DFT results

[PBEsol on rescaled r2SCAN geometries (VASP)] SiC (F-43m), interstitial Na at the intrinsic stacking fault on (111), charge +1 (remark: not checked against measurements; uncertain by about 0.01 eV from the potential step across the fault): minimum segregation energy over sites in the planar fault, for the side of the polar fault on which the defect has the lower energy, negative if bound to the fault = -1.249 eV
[DFT (r2SCAN)] Ru (elemental ruthenium) (Fm-3m), As_Ru at the (111) CTB (remark: not checked against measurements; the reference site may not be converged): segregation energy at the site closest to the fault plane (negative = bound) = 0.214 eV, E_seg at the most stable site near the fault, negative for binding = -0.004 eV
[RPBE on r2SCAN geometries] Cu (copper) (Fm-3m), interstitial fluorine at an intrinsic stacking fault on the (111) plane (remark: not checked against measurements): segregation energy at the lowest-energy site in the fault (negative = bound) = -0.202 eV